| formula | system | theory | remark | result |
|---|---|---|---|---|
| polar orthorhombic (Pca21) ZrO2 with Sn on 12.5% of the cation sites | stress-free, one quasi-random Zr28Sn4O64 cell, uniform polarization reversal through the tetragonal structure | r2SCAN+rVV10 | - | saddle-point volume per cation site 34.02 Å³; calculated Eg (at the transition state) 4.3 eV |
| wurtzite AlN with Y on 8.33% of the cation sites | stress-free, one quasi-random Al44Y4N48 cell, lowest unconstrained path found for polarization reversal in 48 formula units | r2SCAN+rVV10 | - | saddle-point volume per cation site 22.20 Å³; ratio of lattice constants c/a at the transition state 1.606; calculated Eg (at the transition state) 3.9 eV |
| Zn-Zr co-doped wurtzite GaN with 12.5% Zn and 12.5% Zr on the cation sites | unstressed, disorder represented by a single Ga36Zn6Zr6N48 quasirandom cell | r2SCAN+rVV10 | - | cell volume normalized per cation site 23.75 Å³; c/a axial ratio 1.600; average internal cell parameter u, in units of c 0.3821 |
| polar orthorhombic ZrO2 (space group Pca2₁) | (111) film, -3% biaxial strain, lowest-barrier unconstrained switching path found, 32 f.u. | r2SCAN+rVV10 | - | saddle-point volume per cation site 32.73 Å³; calculated Eg (at the transition state) 4.5 eV |
| zinc blende Ga0.75Sc0.25N with compensating cation and N vacancies on 2.08% and 2.08% of their respective sites | unstressed, disorder represented by a single Ga35Sc12N47 quasirandom cell | r2SCAN+rVV10 | - | cell volume normalized per cation site 24.31 Å³ |
| In-doped wurtzite AlN with In on 16.7% of cation sites | (0001) film, biaxial strain ε = -2%, one quasi-random cation arrangement in an Al40In8N48 cell | r2SCAN+rVV10 | - | cell volume normalized per cation site 21.59 Å³; c/a axial ratio 1.660; average internal cell parameter u, in units of c 0.3749; half the trace of the in-plane stress tensor (tensile positive) -9.5 GPa |
| wurtzite AlN with Sc on 16.7% of the cation sites | (0001) film at -1% biaxial strain, one quasi-random Al40Sc8N48 cell | r2SCAN+rVV10 | - | cell volume normalized per cation site 21.63 Å³; c/a axial ratio 1.601; average internal cell parameter u, in units of c 0.3832; half the trace of the in-plane stress tensor (tensile positive) -4.1 GPa |
| aluminum- and germanium-doped Pca2_1 Hf0.5Zr0.5O2 with the two dopants on 12.5% and 6.25% of the cation sites respectively and 3.12% of the O sites vacant for charge compensation | unstressed, disorder represented by a single Hf13Zr13Al4Ge2O62 quasirandom cell | r2SCAN+rVV10 | the polar phase is strongly distorted | cell volume normalized per cation site 33.09 Å³; average anion off-centering along the polar direction, relative to the fluorite sites 0.174 Å |
| wurtzite AlN doped with Ge (18.8% of cation sites), charge-compensated by cation vacancies (6.25% of cation sites) | σ = 0, Al36Ge9N48 SQS (one configuration), homogeneous P reversal, wurtzite → h-BN-like → inverted wurtzite | r2SCAN+rVV10 | - | saddle-point volume per cation site 19.68 Å³; ratio of lattice constants c/a at the transition state 1.290; calculated Eg (at the transition state) 2.7 eV |
| cubic zinc-blende AlN with 4.17% of the cations substituted by Ca and 4.17% by Hf | unstressed, disorder represented by a single Al44Ca2Hf2N48 quasirandom cell | r2SCAN+rVV10 | - | cell volume normalized per cation site 21.65 Å³ |
| polar orthorhombic Hf0.5Zr0.5O2 with Ge substituting for 6.25% of the cations | in-plane lattice fixed to the polar phase's (001) plane at +2% biaxial strain, most stable orientation of this phase, one Hf15Zr15Ge2O64 special quasirandom structure | r2SCAN+rVV10 | - | cell volume normalized per cation site 34.21 Å³; half the trace of the in-plane stress tensor (tensile positive) 4.7 GPa |
| Gd:Hf0.5Zr0.5O2 in the antipolar Pbca phase, 6.25 cation% Gd, with compensating V_O on 1.56% of O sites | in-plane lattice fixed to the polar phase's (001) plane at -2% biaxial strain, most stable orientation of this phase, one Hf15Zr15Gd2O63 special quasirandom structure | r2SCAN+rVV10 | - | cell volume normalized per cation site 33.71 Å³; half the trace of the in-plane stress tensor (tensile positive) 0.0 GPa |
| Pca2₁ HfO2 with 9.38% Pb on cation sites, compensated by vacancies on 4.69% of O sites | unstressed, disorder represented by a single Hf29Pb3O61 quasirandom cell | r2SCAN+rVV10 | - | cell volume normalized per cation site 33.78 Å³; average anion off-centering along the polar direction, relative to the fluorite sites 0.277 Å |
| rs-Al0.75Sc0.25N with 8.33 cation% Y | unstressed, disorder represented by a single Al32Sc12Y4N48 quasirandom cell | r2SCAN+rVV10 | - | cell volume normalized per cation site 19.32 Å³ |
| wurtzite Al0.67Sc0.33N with B on 16.7% of the cation sites | (0001) film at 0% biaxial strain, one quasi-random Al24Sc16B8N48 cell | r2SCAN+rVV10 | - | cell volume normalized per cation site 21.72 Å³; c/a axial ratio 1.505; average internal cell parameter u, in units of c 0.4084; half the trace of the in-plane stress tensor (tensile positive) 0.0 GPa |
| tetragonal Hf0.5Zr0.5O2 (P42/nmc) | in-plane lattice fixed to the polar phase's (101) plane at +2% biaxial strain, most stable orientation of this phase, one Hf16Zr16O64 special quasirandom structure | r2SCAN+rVV10 | the tetragonal cell is distorted, and is tetragonal only on average | cell volume normalized per cation site 33.78 Å³; half the trace of the in-plane stress tensor (tensile positive) 1.8 GPa |
| layered hexagonal (held flat) GaN with Y on 33.3% of the cation sites | clamped to the wurtzite phase's (0001) plane at -2% biaxial strain, one quasi-random Ga32Y16N48 cell | r2SCAN+rVV10 | - | cell volume normalized per cation site 27.01 Å³; c/a axial ratio 1.690; half the trace of the in-plane stress tensor (tensile positive) -11.8 GPa |
| polar orthorhombic (Pca21) ZrO2 with Sr on 3.12% of the cation sites and compensating vacancies on 1.56% of the O sites | clamped to the polar phase's (111) plane at +3% biaxial strain, in its own lowest orientation, one quasi-random Zr31SrO63 cell | r2SCAN+rVV10 | - | cell volume normalized per cation site 35.22 Å³; half the trace of the in-plane stress tensor (tensile positive) 7.5 GPa |
| polar orthorhombic Hf0.5Zr0.5O2 with Ce substituting for 6.25% of the cations | in-plane lattice fixed to the polar phase's (111) plane at +1% biaxial strain, most stable orientation of this phase, one Hf15Zr15Ce2O64 special quasirandom structure | r2SCAN+rVV10 | - | cell volume normalized per cation site 34.41 Å³; half the trace of the in-plane stress tensor (tensile positive) 3.8 GPa |
| Pca2₁ ZrO2 with 6.25% Gd on cation sites, compensated by vacancies on 1.56% of O sites | (001) film, in-plane biaxial strain 0%, a single quasi-random Zr30Gd2O63 configuration, best (lowest) unconstrained path found for reversing P in 32 f.u. | r2SCAN+rVV10 | 4f levels left out | saddle-point volume per cation site 34.39 Å³; calculated Eg (at the transition state) 4.3 eV |
| polar orthorhombic (Pca21) HfO2 with Sr on 3.12% of the cation sites and compensating vacancies on 1.56% of the O sites | (001) film at 0% biaxial strain, one quasi-random Hf31SrO63 cell, uniform polarization reversal with oxygen crossing the cation planes, through Pbcm | r2SCAN+rVV10 | - | saddle-point volume per cation site 32.68 Å³; calculated Eg (at the transition state) 3.9 eV |
| Sc:Hf0.5Zr0.5O2 in the antipolar Pbca phase, 6.25 cation% Sc, with compensating V_O on 1.56% of O sites | in-plane lattice fixed to the polar phase's (001) plane at +3% biaxial strain, most stable orientation of this phase, one Hf15Zr15Sc2O63 special quasirandom structure | r2SCAN+rVV10 | - | cell volume normalized per cation site 34.30 Å³; half the trace of the in-plane stress tensor (tensile positive) 10.5 GPa |
| monoclinic (P21/c) ZrO2 with Lu on 6.25% of the cation sites and compensating vacancies on 1.56% of the O sites | clamped to the polar phase's (001) plane at +2% biaxial strain, in its own lowest orientation, one quasi-random Zr30Lu2O63 cell | r2SCAN+rVV10 | - | cell volume normalized per cation site 35.45 Å³; half the trace of the in-plane stress tensor (tensile positive) 0.0 GPa |
| wurtzite AlN with Sc on 33.3% of the cation sites, with the dopants filling whole columns along c | stress-free, Al32Sc16N48 cell | r2SCAN+rVV10 | - | cell volume normalized per cation site 23.02 Å³; c/a axial ratio 1.536; average internal cell parameter u, in units of c 0.3942 |
| P42/nmc-phase HfO2 whose cation sites are 3.12% Ca and whose O sites are 1.56% vacant, the vacancies compensating the dopant | in-plane lattice fixed to the polar phase's (001) plane at -3% biaxial strain, most stable orientation of this phase, one Hf31CaO63 special quasirandom structure | r2SCAN+rVV10 | - | cell volume normalized per cation site 32.28 Å³; half the trace of the in-plane stress tensor (tensile positive) -10.1 GPa |
| m-Hf0.5Zr0.5O2 (space group P21/c) with uncompensated oxygen vacancies at 3.12% of oxygen sites | in-plane lattice fixed to the polar phase's (001) plane at +2% biaxial strain, most stable orientation of this phase, one Hf16Zr16O62 special quasirandom structure | r2SCAN+rVV10 | - | cell volume normalized per cation site 34.79 Å³; half the trace of the in-plane stress tensor (tensile positive) 0.3 GPa |
| Pca2₁ Hf0.5Zr0.5O2 with 3.12% Sr on cation sites, compensated by vacancies on 1.56% of O sites | (111) film, biaxial strain ε = -3%, one quasi-random cation arrangement in a Zr16Hf15SrO63 cell | r2SCAN+rVV10 | - | cell volume normalized per cation site 32.59 Å³; average anion off-centering along the polar direction, relative to the fluorite sites 0.300 Å; half the trace of the in-plane stress tensor (tensile positive) -12.8 GPa |
| layered hexagonal AlN constrained to remain unbuckled with Sc/(total cations) = 25% and the dopants filling entire cation rows along the c direction | Al36Sc12N48 supercell, zero stress | r2SCAN+rVV10 | - | cell volume normalized per cation site 21.24 Å³; c/a axial ratio 1.266 |
| polar orthorhombic (Pca21) Hf0.5Zr0.5O2 with Mg on 6.25% of the cation sites and compensating vacancies on 3.12% of the O sites | stress-free, one quasi-random Hf15Zr15Mg2O62 cell, lowest unconstrained path found for polarization reversal in 32 formula units | r2SCAN+rVV10 | - | saddle-point volume per cation site 33.42 Å³; calculated Eg (at the transition state) 4.4 eV |
| polar orthorhombic (Pca21) ZrO2 with Sc on 3.12% of the cation sites and Ta on 3.12% of the cation sites | stress-free, one quasi-random Zr30ScTaO64 cell, lowest unconstrained path found for polarization reversal in 32 formula units | r2SCAN+rVV10 | - | saddle-point volume per cation site 33.79 Å³; calculated Eg (at the transition state) 4.4 eV |
| Be-Zr co-doped wurtzite GaN with 8.33% Be and 8.33% Zr on the cation sites | unstressed, disorder represented by a single Ga40Be4Zr4N48 quasirandom cell | r2SCAN+rVV10 | - | cell volume normalized per cation site 22.67 Å³; c/a axial ratio 1.615; average internal cell parameter u, in units of c 0.3789 |
| antipolar Pbca phase of HfO2 with 6.25% Ti substitution on the cation sublattice | in-plane lattice fixed to the polar phase's (111) plane at -3% biaxial strain, most stable orientation of this phase, one Hf30Ti2O64 special quasirandom structure | r2SCAN+rVV10 | - | cell volume normalized per cation site 31.53 Å³; half the trace of the in-plane stress tensor (tensile positive) -13.2 GPa |